Simulation summary

crystal	symmetry	case	functional	remark	result
Al1 Ga1 Sb2	P4̄m2, #115	point defect Taᵢ, ordered structure, atoms exchanged with the bulk elements	DFT-HSE06	a lower state may be missing; a hybrid suits this metal reservoir poorly; not checked against measurements	formation energy with Fermi level in mid gap 3.25 eV; most stable charge with Fermi level in mid gap 1 e; formation energy with Fermi level at valence band top (charge +2) 2.21 eV; formation energy with Fermi level at valence band top (charge +1) 2.71 eV; formation energy with Fermi level at valence band top (charge 0) 3.53 eV
Y₃Al₅O₁₂ garnet	-	point defect Ba_Y, each chemical potential set to the energy per atom of the pure element	DFT-HSE06	a lower state may be missing; a hybrid suits this metal reservoir poorly; not checked against measurements	formation energy with Fermi level in mid gap 4.73 eV; most stable charge with Fermi level in mid gap -1 e; formation energy with Fermi level at valence band top (charge +1) 6.25 eV; formation energy with Fermi level at valence band top (charge 0) 6.89 eV; formation energy with Fermi level at valence band top (charge -1) 7.87 eV
tetraboron carbide	Cm, #8	point defect Mnᵢ, each chemical potential set to the energy per atom of the pure element	r2SCAN with HSE06 band edges	a lower state may be missing; not checked against measurements	formation energy with Fermi level in mid gap 4.06 eV; most stable charge with Fermi level in mid gap 0.00 e
Mg1 Se4 Zn3	P4̄3m, #215	point defect Pd_Mg, ordered structure, atoms exchanged with the bulk elements	r2SCAN with HSE06 band edges	not checked against measurements	formation energy with Fermi level in mid gap 3.71 eV; most stable charge with Fermi level in mid gap 0.00 e
tetragonal PbTiO3	P4mm	vanadium (V, which isn't a vacancy) on Ti's site, with the pure elements as reservoirs	r2SCAN with HSE06 band edges	not checked against measurements	formation energy with Fermi level in mid gap 2.06 eV; most stable charge with Fermi level in mid gap 0.00 e
zinc-blende cadmium(II) telluride	-	point defect Znᵢ, each chemical potential set to the energy per atom of the pure element	DFT-HSE06	a lower state may be missing; not checked against measurements	formation energy with Fermi level in mid gap 0.94 eV; most stable charge with Fermi level in mid gap 2 e; formation energy with Fermi level at valence band top (charge +2) -0.64 eV; formation energy with Fermi level at valence band top (charge 0) 1.90 eV
indium monoantimonide-I	-	point defect Auᵢ, each chemical potential set to the energy per atom of the pure element	rev-vdW-DF2 with HSE06 band edges	an unsure finite-size correction; a lower state may be missing; not checked against measurements	formation energy with Fermi level in mid gap 0.92 eV; most stable charge with Fermi level in mid gap 1 e
Al1 As8 Ga7	F4̄3m, #216	point defect Be_Ga, ordered compound, not a random alloy, Wyckoff site 4a, 4 × As at d_avg = 2.46 Å, Δμ_i = 0 for every element i (relative to the pure element)	DFT-HSE06	not checked against measurements	formation energy with Fermi level in mid gap 0.35 eV; most stable charge with Fermi level in mid gap -1 e; formation energy with Fermi level at valence band top (charge -1) 1.09 eV
InAl3As4	P-43m	Mg on Al's site, an ordered alloy, with the pure elements as reservoirs	r2SCAN with HSE06 band edges	not checked against measurements	formation energy with Fermi level in mid gap 0.10 eV; most stable charge with Fermi level in mid gap -1 e
corundum-type gallium sesquioxide	-	point defect Er_Ga, each chemical potential set to the energy per atom of the pure element	rev-vdW-DF2 with HSE06 band edges	the guest's 4f shell is frozen; not checked against measurements	formation energy with Fermi level in mid gap -2.81 eV; most stable charge with Fermi level in mid gap 0.00 e
Al2 As1 Sb1	P4̄m2, #115	point defect Er_Al, ordered structure, atoms exchanged with the bulk elements	rev-vdW-DF2 with HSE06 band edges	the guest's 4f shell is frozen; not checked against measurements	formation energy with Fermi level in mid gap 0.01 eV; most stable charge with Fermi level in mid gap 0.00 e
Bi3 Sb1 Te6	R3̄m, #166	point defect Wᵢ, ordered structure, atoms exchanged with the bulk elements	DFT-HSE06	a lower state may be missing; a hybrid suits this metal reservoir poorly; not checked against measurements	formation energy with Fermi level in mid gap 2.65 eV; most stable charge with Fermi level in mid gap 3 e; formation energy with Fermi level at valence band top (charge +3) 1.57 eV; formation energy with Fermi level at valence band top (charge +2) 2.02 eV; formation energy with Fermi level at valence band top (charge +1) 2.66 eV; formation energy with Fermi level at valence band top (charge 0) 3.37 eV
Si2CN4	Aea2	Rh on C's site, with the pure elements as reservoirs	DFT-HSE06	a hybrid suits this metal reservoir poorly; not checked against measurements	formation energy with Fermi level in mid gap 5.45 eV; most stable charge with Fermi level in mid gap 0.00 e; formation energy with Fermi level at valence band top (charge +1) 3.78 eV; formation energy with Fermi level at valence band top (charge 0) 5.45 eV; formation energy with Fermi level at valence band top (charge -1) 8.35 eV; formation energy with Fermi level at valence band top (charge -2) 12.23 eV
wurtzite ZnO	P63mc	Ru on Zn's site, with the pure elements as reservoirs	r2SCAN with HSE06 band edges	not checked against measurements	formation energy with Fermi level in mid gap 2.93 eV; most stable charge with Fermi level in mid gap 2 e
ferroelectric lithium metaniobate	R3c, #161	point defect Re_Nb, each chemical potential set to the energy per atom of the pure element	r2SCAN with HSE06 band edges	not checked against measurements	formation energy with Fermi level in mid gap 3.58 eV; most stable charge with Fermi level in mid gap 2 e
Al1 Ga3 P4	P4̄3m, #215	point defect Cu_Al, ordered structure, atoms exchanged with the bulk elements	DFT-HSE06	not checked against measurements	formation energy with Fermi level in mid gap 2.24 eV; most stable charge with Fermi level in mid gap -2 e; formation energy with Fermi level at valence band top (charge 0) 3.02 eV; formation energy with Fermi level at valence band top (charge -1) 3.51 eV; formation energy with Fermi level at valence band top (charge -2) 4.53 eV